Simulation summary

Ba2Sb2O7 [Imma] by an optimally tuned hybrid (PBE-based) → short-range HFX fraction α_SR (tuned) 26.6 %, Wannier spread Ω of the orbital used for tuning 0.98 Å²
Zn3BeO4 [I-42m, tetragonal] by an optimally tuned hybrid (PBE-based) → short-range HFX fraction α_SR (tuned) 28.0 %, Wannier spread Ω of the orbital used for tuning 0.95 Å²